First-principles data

Task: estimate the RPBE on rescaled r2SCAN geometries result for cleavage along a (111) plane doped with Mo at Ir sites in iridium (Fm-3m) (Γ_Mo = 3.91 nm⁻² (1 per 4 primitive 2D cells), cell charge q = 0, cleaved between atomic planes spaced by 2.22 Å) (remark: not checked against measurements).
Answer: change in unrelaxed cleavage energy per Mo atom with respect to the pristine crystal 0.53 eV, maximum traction under rigid separation (estimated at the r2SCAN peak-traction opening) 38.6 GPa and relative change in peak traction compared with the pure crystal, estimated at the r2SCAN peak opening 3.6 %

Q: What does HSE06 give for an O vacancy near the interface of amorphous Al2O3 on ZnO(11-20) (1.7 Å into the amorphous Al2O3 from interface 1, total charge +2, reaction: H in the O vacancy + H on a nearby anion → the vacancy + H2) (remark: one path at one site in one model; not checked against measurements)?
A: The Ea,fwd is 0.43 eV, the reverse energy barrier is 0.42 eV and the EFS − EIS is 0.01 eV.

Task: estimate the PBEsol on HSE06 geometries result for an interstitial hydrogen atom adjacent to indium on the hafnium site in monoclinic hafnia (P21/c) (charge +1, spin 1/2, about C1 symmetry, nucleus: O with 2 Hf at 2.06 to 2.09 Å and 1 In at 2.07 Å, 2.72 Å from the atom with the most spin).
Answer: isotropic hyperfine parameter a for ¹⁷O -4.82 MHz, electron–nuclear dipolar coupling constant T for ¹⁷O (A∥ = A_iso + 2T) -6.04 MHz, ¹⁷O quadrupole coupling constant -2.73 MHz and Voronoi atomic spin population ρ 0.037 electrons

Q: What does r2SCAN-D4/SMD//B3LYP-D4 give for H3PO4 attack on a SiF3-OSiH3 cluster representing SiO2 with Si–O bond rupture in aqueous medium (no additional explicit H2O molecules, 1 mol/L etchant, associative route) (remark: this method missed its lab check)?
A: The ΔGRC relative to isolated reactants (T = 25 °C) is 21.5 kJ/mol, the Gibbs free energy of the first transition state (Si-O bond formation) relative to the separated reactants at 25 °C is 27.8 kJ/mol, the ΔG(INT1, adduct) at 25 °C relative to separated reactants is 20.3 kJ/mol, the G_rel of intermediate 2 (adduct, 25 °C, reference: reactants at infinite separation) is 42.2 kJ/mol, the Gibbs free energy of TS3 (Si-O bond cleavage) relative to the separated reactants at 25 °C is 53.5 kJ/mol and the ΔG(separated reactants → product complex) at 25 °C is 37.2 kJ/mol.

Q: What does LAK + Landauer transport give for P substituting for Cu at the Σ5 (310)[001] symmetric tilt grain boundary in θ-CuAl2 (boundary loaded with 2.2 solute atoms per nm²) (remark: the same calculation in r2SCAN missed its lab check on pure metals' clean boundaries; may include another fault beside the boundary; may not be converged)?
A: The excess specific resistance relative to the clean boundary is 0.23 fΩ m², the resistance-area product is 0.754 fΩ m², the mean electron reflection probability is 40.6 % and the Landauer conductance per unit area is 0.5386 ×10¹⁵ S/m².

Q: What does r2SCAN+rVV10 give for the reaction N-Ta(NH2)2(NMe2)2* + NH3 → N-Ta(NH2)3(NMe2)* + HNMe2 (co-reactant's ligand exchange; following N-H* + Ta(NMe2)5 → N-Ta(NMe2)4* + HNMe2 and then N-Ta(NMe2)4* + NH3 → N-Ta(NH2)(NMe2)3* + HNMe2 and then N-Ta(NH2)(NMe2)3* + NH3 → N-Ta(NH2)2(NMe2)2* + HNMe2; the grafted Ta is bonded to one NH of the surface) on (0001) surface of β-Si3N4 covered with NH2 (6.0 nm⁻²) and NH (6.0 nm⁻²) (slab area 1.50 nm² per cell) (remark: not checked against measurements; includes a rearrangement after desorption)?
A: The gaseous product desorption energy is -0.06 eV.

Q: What does PBEsol on r2SCAN geometries give for Ag dissolved in molybdenum phosphide (P-6m2) (Δμi ≤ 0 and vacancy E_f ≥ 0 as the only bounds on the rich limits, no limits from other compounds) (remark: not checked against measurements)?
A: The Q_int (equilibrium, Mo-rich, from the most stable site) is 5.66 eV and the Q_int (equilibrium, P-rich, from the most stable site) is 6.37 eV.

Q: What does DD-r2SCAN + one-dimensional multiphonon theory with HSE06 coupling give for Sb on Si's site next to a vacancy of Si in zinc-blende SiGe (F-43m) (an ordered alloy, net spin 0 μB at charge +1 and 1 μB at charge 0) (remark: the same atoms are lower as another defect; the spin is unsure; such values missed their lab check badly, and real capture can be far faster)?
A: The direct non-radiative multiphonon capture cross-section for holes at 300 K, defect initially in charge state 0 is 4.4e-15 cm².

Q: What does r2SCAN-D4/SMD//B3LYP-D4 give for the aqueous cleavage of the Ga-O bond of Ga(OH)2(H2O)-OZn(OH)(H2O)2 (a cluster model of an oxide of In, Ga, Zn or Sn, such as IGZO or ITO) by oxalic acid (1 M etchant, 3 more waters treated explicitly, bond from the metal to the incoming group forms first) (remark: this method missed its lab check; includes the metal's uptake of water; the metal may hold too few waters; forms with a further bridge, which can be much lower, were left out)?
A: The ΔGRC relative to isolated reactants (T = 25 °C) is -70.5 kJ/mol, the Gibbs free energy of the first transition state (Ga-O bond formation) relative to the separated reactants at 25 °C is -34.3 kJ/mol, the free energy of intermediate 2, with the bond unbroken and a new non-aqua ligand on the metal centre, relative to the isolated reactants at 25 °C is -93.2 kJ/mol, the ΔG(TS3, Ga–O cleavage + H transfer) vs. separated reactants at 25 °C is -39.7 kJ/mol and the ΔG(separated reactants → product complex) at 25 °C is -74.0 kJ/mol.

Task: estimate the result of a collision-limit estimate on CCSD(T)//PBE0-D3(BJ) for the gas-phase reaction In(SiCl3)Cl2 → InCl2 + SiCl3 (remark: not checked against measurements).
Answer: maximum possible log10 k∞ at 400 °C, k∞ in s⁻¹ 0.0

Task: estimate the r2SCAN on r2SCAN+rVV10 geometries result for a surface Al atom (bonded to F and 3 N; 1.7 Å below the adsorbate-free surface's top heavy atom) beside intact adsorbed GaMe3 on AlN(0001), with three F for every four top Al atoms (coverage 1.00 per nm²) (remark: the slab has an unscreened polarization field; at best metastable, as a reacted form is lower; a bond of the surface opens).
Answer: net Bader charge of the aluminum atom in the ground state 2.43 e and Bader charge on Al in the core-hole state, including the charge of the hole 2.79 e

Task: estimate the ωB97M-V//r2SCAN+rVV10 result for the etch step CH3Cl(g) → CH3 (on 1 P) + Cl (on 1 Ga) (CH3Cl breaking its C-Cl bond) on clean GaP(110) (1.25 nm^2 surface supercell) (remark: not checked against measurements).
Answer: forward activation barrier starting from the adsorbed reactant 0.94 eV, transition state energy with respect to the separated reactants 0.33 eV, reverse activation barrier, Ea,rev 2.13 eV and overall barrier (largest rise from any state to a later one) 0.94 eV

Task: estimate the r2SCAN result for α-Ga2O3 (R-3c) with Ce on 1.56% of the Ga sites (6.5×10²⁰ cm⁻³) (periodic array of neutral dopants, at the undoped r2SCAN lattice, no spin-orbit coupling) (remark: not checked against measurements; one dopant per cell can't show mixed charge states; dopant states pin the Fermi level, so the carrier count is an estimate).
Answer: ratio of free-electron concentration to dopant concentration 0.25

Task: estimate the r2SCAN with half a core hole result for an O atom (neighbours In at 2.10 Å (which has 5 O), In at 2.18 Å (5 O), In at 2.33 Å (6 O)) in a-In-Zn-O (cation ratio In:Zn = 5:1) (quenched structure 1 without defects, reorganized into a lower-energy form, spectrum broadened by 1 eV, energy scale aligned using the measured ZnO peak) (remark: not checked against measurements; a learned potential made the glass).
Answer: σ_peak (O K-edge absorption, 1st of 3 peaks) 1.20 Mb, cross section at the 2nd of 3 maxima in the O K-edge NEXAFS 0.78 Mb and σ_peak (O K-edge XAS, peak 3 of 3) 0.44 Mb

Q: What does PBE0-D3(BJ) on r2SCAN+rVV10 geometries give for one He atom in amorphous-phase SnO2 (at one cell's bottleneck, in a ring of 4 Sn and 4 O atoms, centred 1.56 Å from the nearest atom of the undisturbed glass, closest contacts He to O 1.96 Å and He to O 2.04 Å) (remark: not checked against measurements; a learned potential made the glass)?
A: The energy barrier for permeation from the gas phase to the highest saddle point on the most favourable path through the glass is 1.77 eV and the overall diffusion barrier along the optimal minimum-energy path (MEP) through the glass, referenced to the lowest-energy site is 1.49 eV.

Task: estimate the PBEsol result for a lone Sb adatom at a square-microfaceted A step on Al(111) (remark: the same calculation in r2SCAN+rVV10 missed its lab check on barriers).
Answer: activation energy for adatom hopping on the upper terrace 0.191 eV, Ed for hopping along the lower side of the step edge 0.356 eV, step-descent barrier by hopping, from the upper step edge 0.507 eV, step-edge (Ehrlich–Schwoebel) barrier for interlayer hopping, descent saddle minus terrace saddle 0.319 eV, exchange barrier for interlayer transport down the step, measured from the upper-edge site 0.399 eV and ES barrier for descent by exchange, E_saddle(step) − E_saddle(terrace) 0.211 eV

Q: What does r2SCAN+rVV10 give for the reaction I(g) → I(surface) on initially clean Rh(111) after adsorption of 4.0 I atoms per nm² (0.75 nm^2 surface supercell) (remark: this method missed its lab check; r2SCAN+rVV10's magnetism here may be an artefact)?
A: The integral reaction energy at this coverage, averaged from zero coverage is -3.53 eV.

Q: What does r2SCAN give for an O atom (neighbours Zn at 1.90 Å (which has 4 O), Zn at 1.96 Å (4 O), Zn at 2.03 Å (3 O), Zn at 2.20 Å (4 O); 2.67 Å from the defect) at an O vacancy with one H 2.8 Å away (charge -1; as H on metal; the missing O was bonded to 3 Ga; the metals nearest to the vacant site are Ga at 1.5 Å, Ga at 1.6 Å, Ga at 2.5 Å, Zn at 3.3 Å and Zn at 3.7 Å) in a-Ga-Zn-O (cation ratio Ga:Zn = 1:2) (remark: such values missed their lab check; a learned potential made the glass; metals trap two of the electrons, and in HSE06 such forms are almost never as stable as charge +1; the sign means little, as η is near 1)?
A: The ¹⁷O NMR quadrupolar coupling parameter C_Q is 1.95 MHz and the EFG tensor asymmetry is 0.98.

Task: estimate the harmonic transition-state theory on optB88-vdW//rev-vdW-DF2 result for the reaction Ni(CH2CHCH2)2* → Ni(CH2CHCH2)(CH2CHCH)* + H* on Ni/Si-terminated NiSi(111) precovered with 7.8 Ni per nm² (1.16 nm² cell) (remark: the same calculation in rev-vdW-DF2 missed its lab check on clean surfaces' barriers; the barrier may be far too high, as the path may not begin at the reactant's lowest pose; a lower path, on which other bonds change too, may exist; may be too fast, as any rise to the separated fragments isn't counted).
Answer: log10 of the reactive uptake coefficient per gas-surface collision at T = 300 °C 0.0

Task: estimate the PBEsol ΔSCF on r2SCAN+rVV10 geometries result for a surface O atom (bonded to Si, and to Sb of the adsorbate; accepting an H bond from O; 0.7 Å below the adsorbate-free surface's top heavy atom; one of 2 alike) beside the adsorbed product of the step O-H* + O-Sb(NMe2)2* → (O)2Sb(NMe2)* + HNMe2 (earlier: Sb(NMe2)3 binds at O-H and loses NMe2 as HNMe2) on a-SiO2 functionalized with OH at 4.1 groups/nm² (surface concentration Γ = 0.69 nm⁻²) (remark: its lab check passed, but had no case like this; one small patch, and a learned potential made the glass; the surface is metastable, as it has a lower form; the product may have lower forms; less sure, as electrons probably drifted into a level that the hole pulls down).
Answer: O 1s core-level binding energy (CLBE, from the surface's pre-adsorption vacuum level, aligned to one measured peak) 536.98 eV and ΔBE(O 1s) vs. the substrate peak -1.19 eV

Q: What does r2SCAN ΔSCF on r2SCAN+rVV10 geometries give for a C atom (in C8H21N2Si; bonded to 3 H and C; one of 6 alike) of reacted SiH2(NHtBu)2 (split into C8H21N2Si (on Mo) and H (on Mo)) on bare Mo(110) (coverage 0.65 per nm²) (remark: not checked against measurements; other products may be lower)?
A: The core-level C 1s binding-energy shift (relative to C bonded to 3 H and C in gaseous SiH2(NHtBu)2, after adding the adsorbate-free surface's work function) is -0.88 eV, the initial-state part of the C 1s shift (relative to C bonded to 3 H and C in gaseous SiH2(NHtBu)2, after adding the adsorbate-free surface's work function) is 1.37 eV and the final-state (screening) part of the C 1s shift (relative to C bonded to 3 H and C in gaseous SiH2(NHtBu)2, after adding the adsorbate-free surface's work function) is -2.25 eV.

Q: What does ωB97M-V//ωB97X-D3(BJ) give for the gas-phase ion-pair formation e⁻ + WO2(OtBu)2 → WO(OtBu)2⁺ + O⁻ + e⁻ (remark: not checked against measurements)?
A: The 0 K thermochemical threshold energy is 12.25 eV.

Q: What does ωB97X-D3(BJ) give for the oxidative addition RuCl2(CO)2(g) + CH4(g) → RuH(CH3)Cl2(CO)2(g) (remark: a species has a lower, rearranged form)?
A: The C–H distance in the product (broken bond) is 3.31 Å, the product Mayer bond order for the broken carbon–hydrogen bond is 0.00, the length of the new ruthenium–carbon bond in the reaction product is 2.11 Å, the Mayer bond order (MBO) of the newly formed Ru–C bond in the product is 1.00, the length of the new ruthenium–hydrogen bond in the reaction product is 1.55 Å and the Mayer bond order (MBO) of the newly formed Ru–H bond in the product is 0.85.

Task: estimate the DD-r2SCAN result for the aluminum–vacancy pair in diamond (carbon) (spin magnetic moments of 1 and 2 μB in charge states 0 and -1, respectively) (remark: such barriers missed their lab check, and real ones can be far lower).
Answer: Eb (Marcus), hole capture, q = -1 1.98 eV